Within HSE06, tetragonal NaAlSi [No. 129] (at the r2SCAN equilibrium geometry) is found to have a ⟨vF⟩ of 4.72 ×10⁵ m/s.

Within B3LYP-D4/C-PCM, the aqueous cleavage of the Si-O bond of Si(CH3)3-OSi(CH3)2(OSi(CH3)3) by OH⁻ (extra explicit waters: 3, etchant: 1 M, mechanism: associative) (remark: this method missed its lab check) is found to have a Gibbs free energy increase at 25 °C between the two points that define the ωB97M-V barrier of 105.2 kJ/mol.

Within r2SCAN, interstitial hydrogen in amorphous indium gallium oxide (In:Ga = 3:1) (q = -1, H–In = 1.80 and 2.00 Å, nearest O at 2.35 Å from H) (remark: a learned potential made the glass; this method's wavenumbers just missed their lab check) is found to have a largest harmonic wavenumber of the hydrogen vibrations of 1638 1/cm and a QB(H) of -0.41 e.

The removal of one surface atom as NiI2(g) on initially clean NiAl(110) after adsorption of 4.3 I atoms per nm² (0.92 nm² slab cell) was studied in rev-vdW-DF2//r2SCAN+rVV10 (remark: not checked against measurements; an upper bound), where its lowest-energy removal cost among the sites examined, any ligands taken off the surface equals 5.19 eV.

the dissociative attachment process e + GeCl2(OH)2 → Cl⁻ + GeCl(OH)2 in the gas phase was studied in CCSD(T)//ωB97X-D3(BJ) (remark: not checked against measurements), where its thermochemical threshold at 0 K equals 0.52 eV.

Within ωB97M-V/C-PCM//B3LYP-D4 with no outer waters, the aqueous equilibrium [Ru(H2O)6]³⁺ + CH4N2O ⇌ [Ru(CH4N2O)(H2O)5]³⁺ + H2O (ligand, in any protonation state: urea) (remark: the same calculation in ωB97M-V/SMD missed its lab check) is found to have a lg K for complex formation at 25 °C of 7.9.

anion dissociation (InH2Cl⁻ → InHCl + H⁻, gas phase) was studied in ωB97M-V//ωB97X-D3(BJ) (remark: not checked against measurements), where its dissociation energy at 0 K equals 3.24 eV.

Within HSE06, a Cu atom occupying a Ge lattice site in tetragonal GeO2 (ground-state configuration in each charge state) (remark: the supercell may bias an open shell's anisotropy; not checked against measurements) is found to have a Fermi level above EV at which the stable charge state changes between -1 and -2, for a hydrostatic volume change of -1.5% of 2.665 eV, a Fermi level above EV at which the stable charge state changes between -1 and -2, for a hydrostatic volume change of +1.5% of 2.380 eV, a Fermi level above EV at which the stable charge state changes between -1 and -2, with +2% biaxial strain in the (001) plane of 2.201 eV, a (-1/-2) charge transition level above the VBM at -1% strain under uniaxial stress along [100] of 2.573 eV and a (-1/-2) charge transition level above the VBM at +1% strain under uniaxial stress along [100] of 2.482 eV.

An Au atom occupying a Zn lattice site in rhombohedral ZnInGaO4 [No. 160] (ordered model, q = +1, n_def = 1×10²⁰ cm⁻³, without phonon-carrier scattering) was studied in HSE06 (partly with r2SCAN force constants) + T-matrix and Boltzmann transport (remark: the same calculation in r2SCAN missed its lab check on dopants that give free carriers; the defect's scattering is probably a little low; the real, disordered material conducts heat much less well), where its average phonon-defect scattering rate at 0.5 THz equals 0.048 ns⁻¹, its average phonon-defect scattering rate at 1 THz equals 0.92 ns⁻¹, its average phonon-defect scattering rate at 1.5 THz equals 7.7 ns⁻¹, its average phonon-defect scattering rate at 2 THz equals 79 ns⁻¹, its average phonon-defect scattering rate at 3 THz equals 77 ns⁻¹ and its average phonon-defect scattering rate at 4 THz equals 80 ns⁻¹.

Within DD-PBE0 on HSE06 geometries, N on C's site next to interstitial H in C [Fd-3m] (charge +1, spin 1/2, about C3v symmetry, nucleus: C with 4 C at 1.48 to 1.55 Å, 1.48 Å from the atom with the most spin, mean of 3 alike) is found to have a carbon-13 contact hyperfine coupling of -17.2 MHz, a b(¹³C) (where A∥ = a + 2b) of 2.20 MHz and a spin-up minus spin-down electron count in the atom's Voronoi cell of 0.005 electrons.

gaseous Mo(OMe)⁺ (quintet, cation of: methoxomolybdenum) was studied in ωB97X-D3(BJ), where its Hirshfeld partial charge on molybdenum equals 0.95 e, its Hirshfeld fragment charge of CH3O equals 0.05 e, its Hirshfeld spin population on the Mo atom equals 3.93 and its Hirshfeld spin population on the methoxo ligand equals 0.07.

dissociation of adsorbed BH2OC(CH3)(CHC(CH3)(O)) into adsorbed BHOC(CH3)(CHC(CH3)(O)) and an adsorbed H atom on the (10-11) surface of Ru was studied in optB88-vdW//rev-vdW-DF2 (remark: not checked against measurements), where its surface reaction energy ΔE, each adsorbate in its own cell equals -0.23 eV.

Within r2SCAN+rVV10, tetragonal (P42/nmc) Hf0.5Zr0.5O2 with Gd on 6.25% of the cation sites and compensating vacancies on 1.56% of the O sites (clamped to the polar phase's (001) plane at -3% biaxial strain, in its own lowest orientation, one quasi-random Hf15Zr15Gd2O63 cell) is found to have a mean Gd charge state from Bader partitioning, positive for electron loss of 2.22 e, a mean Hf charge state from Bader partitioning, positive for electron loss of 2.72 e, a mean Zr charge state from Bader partitioning, positive for electron loss of 2.70 e and a mean O charge state from Bader partitioning, positive for electron loss of -1.36 e.

the gas-phase reaction H2O + cyclo[OSiH2OSiH2OSiH2OSiH2] → HOSiH2OSiH2OSiH2OSiH2OH (second reactant: a molecular model of a siloxane ring of four Si; surface modeled: silica) was studied in PBE0-D3(BJ)//ωB97X-D3(BJ) (remark: not checked against measurements), where its enthalpy of the singlet transition state relative to the separated reactants at 298 K equals 98.6 kJ/mol.

surface-bound CH2CCH2 on (001)-oriented, Mo/N-terminated beta-phase Mo2N was studied in r2SCAN+rVV10//rev-vdW-DF2 (remark: the same calculation in rev-vdW-DF2 missed its lab check), where its adsorption energy, with more negative values meaning stronger binding equals -3.25 eV and its formation energy ΔEf with respect to gaseous CH4 and H2 equals 1.95 eV.

gaseous Ru(CO)⁻ (doublet, anion of: carbonylruthenium) was studied in ωB97X-D3(BJ), where its ruthenium–carbon distance equals 1.744 Å.

Within r2SCAN+rVV10, monolayer α-In2Se3 (uniform polarization reversal at fixed lattice) (remark: not checked against measurements) is found to have a switching barrier of 36.13 meV per 5-atom cell.

Within r2SCAN, an In atom (bonded to 5 O; to 6 O without the defect; 2.60 Å from the defect) at an O vacancy holding two H (charge 0; as two H on metals; the missing O was bonded to 2 In, 1 Ga and 1 Zn; nearest metals Zn at 1.9 Å, In at 2.2 Å, Ga at 2.3 Å, In at 2.6 Å and Zn at 3.1 Å) in a-InGaZnO (In:Ga:Zn = 2:1:2) (remark: not checked against measurements; a learned potential made the glass; includes a lasting rearrangement of the glass; with the core hole its sign may differ) is found to have an In 1s XPS binding energy shift (initial-state approximation) referenced to the mean of all In sites in the defect-free film of 0.03 eV and an In 1s BE shift (initial state only, same atom, defective minus pristine) of 0.31 eV.

Within PBE0-D3(BJ), the gas-phase reaction Rh(MeCp)(chd) + NH3 → Rh(NH2)(chd) + MeCpH (chd: 1,3-cyclohexadiene) (remark: not checked against measurements; the saddle lies below the separated products; the barrier from the reactants' complex may be much higher) is found to have a single-step enthalpy barrier at 298 K from separated reactants of 149.0 kJ/mol and a S(TS) − ΣS(separated reactants) at 298 K and 1 bar, one step of -151 J/(mol K).

Within r2SCAN on r2SCAN+rVV10 geometries, a Cl atom (bonded to Al) of intact adsorbed AlMe2Cl on amorphous SiO2 with 4.1 Si-CH3 per nm² (coverage 0.69 per nm²) (remark: one small patch, and a learned potential made the glass) is found to have a ground-state QTAIM charge of Cl of -0.83 e, a final-state Bader charge of Cl, including the core-hole charge of 0.00 e and a ΔN_Bader of the adsorbate (core-hole state minus ground state, overestimates charge transfer) of 0.08.

Within DD-PBE0 on HSE06 geometries, a complex of an O interstitial defect and a C interstitial defect in diamond cubic Si (+1 charge state, S = 1/2, symmetry close to Cs) (remark: sensitive to the k-mesh) is found to have a total spin population on the C atoms of 0.45 electrons, a total spin population on the O atoms of 0.00 electrons and a total spin population on the Si atoms of 0.55 electrons.

Within B2GP-PLYP-D3(BJ)//ωB97X-D3(BJ), gaseous VCl3I⁺ (singlet, cation of: trichloroiodovanadium) is found to have a singlet–triplet splitting ΔEST (triplet minus singlet, no ZPE) of 1.84 eV.

Within r2SCAN on HSE06 geometries, C on O's site next to interstitial H in beta-Ga2O3 [C2/m] (charge 0, spin 1/2, on the O site with 3 Ga at a mean 1.91 Å, about Cs symmetry, nucleus: O with 3 Ga at 1.83 to 1.97 Å, 3.03 Å from the atom with the most spin, mean of 2 alike) (remark: this charge is never the stable one; in a test radical the isotropic part was over 25% off the all-electron value) is found to have a ¹⁷O A_iso of -20.9 MHz and a uniaxial hyperfine constant b of the oxygen-17 nucleus (A∥ = a + 2b) of -7.76 MHz.

A Hf atom occupying an As lattice site in monoclinic As2Se3 (4e Wyckoff site, 3 Se neighbours, mean distance 2.42 Å) was studied in DD-RSH-CAM, where its closest hafnium–selenium distance, charge state +1 equals 2.52 Å, its Hf displacement from the ideal lattice site, charge state +1 equals 0.63 Å, its closest hafnium–selenium distance, charge state 0 equals 2.60 Å, its Hf displacement from the ideal lattice site, charge state 0 equals 0.73 Å, its closest hafnium–selenium distance, charge state -1 equals 2.61 Å and its Hf displacement from the ideal lattice site, charge state -1 equals 0.68 Å.

Within HSE06 + a hydrogenic model with r2SCAN's band mass, an Ag interstitial defect in zinc blende GaAs (remark: a lower state may be missing; spin-orbit coupling matters here, and is left out; less sure for a partly filled d or f shell; this method missed its lab check) is found to have a trap level Et − Ev (+1/0) of 1.36 eV and a trap depth Ec − Et (+1/0) of 0.00 eV.

the dissociation of adsorbed H2O into adsorbed OH and H on Mo(111) was studied in harmonic transition-state theory on r2SCAN+rVV10//rev-vdW-DF2 (remark: the same calculation in rev-vdW-DF2 missed its lab check on barriers), where its log10(kf/s⁻¹) at 200 °C equals 8.5, its log10(kf/s⁻¹) at 300 °C equals 9.2, its log10(kf/s⁻¹) at 400 °C equals 9.7, its log10 kb (s⁻¹ per site, unit coverages) at 300 °C equals -1.5 and its log10 of the reaction probability per incident gas molecule at 300 °C equals 0.0.

the isolated neutral Rb–Xe diatomic system (lowest electronic state found, head-on collision, vs. center-of-mass energy) was studied in scalar-relativistic Hartree-Fock (remark: not checked against measurements), where its r_min at 1 eV equals 2.936 Å, its r_min at 3 eV equals 2.541 Å, its r_min at 10 eV equals 2.116 Å, its r_min at 30 eV equals 1.721 Å, its r_min at 100 eV equals 1.301 Å and its r_min at 300 eV equals 0.976 Å.

Within RPBE on r2SCAN+rVV10 geometries, single niobium adatom on suspended monolayer GaSe without defects (remark: the same calculation in r2SCAN+rVV10 missed its lab check) is found to have a depth of the deepest binding site below the free-atom energy (positive if bound) of 3.53 eV.

Within PBEsol on r2SCAN geometries, Ru on N's site in ZrN [Fm-3m] (rich limits set by the pure elements or spontaneous vacancies, ignoring other compounds) (remark: not checked against measurements) is found to have an E_sol(Ru), Zr-rich, μ_Ru = E_bulk(Ru) of 3.95 eV and an E_sol(Ru), N-rich, μ_Ru = E_bulk(Ru) of 6.93 eV.

Within HSE06 on r2SCAN+rVV10 geometries, P21/c HfO2 with 3.12% of the cations replaced by Mg, charge-balanced by O vacancies at 1.56% site concentration (Hf31MgO63 SQS supercell, one configuration, matched to the polar phase's (001) plane at +1% biaxial strain, own lowest-energy orientation) (remark: not checked against measurements) is found to have a computed energy gap (counting any defect levels) of 5.6 eV.

the first transition state in the aqueous cleavage of the Si-Si bond of SiH2(OH)-SiH3 (a cluster model of silicon) by OH⁻ (3 further explicit waters, etchant at 1 mol/L, associative path; at this point: Si-O forms) was studied in B3LYP-D4/C-PCM, where its Si-Si bond distance (bond to the leaving group) equals 2.341 Å, its magnitude of the imaginary wavenumber equals 56 1/cm, its Si···O distance for the bond being formed equals 2.665 Å and its forming bond–leaving group bond angle equals 72 deg.

the product complex of the gas-phase protolysis Ni(CH2CHCH2)Cp + HCOOH → Ni(HCOO)Cp + CH3CHCH2 (spin-zero state) was studied in PW6B95-D3(BJ)//ωB97X-D3(BJ) (remark: not checked against measurements), where its enthalpy at 298 K with respect to the infinitely separated reactants equals -53.3 kJ/mol.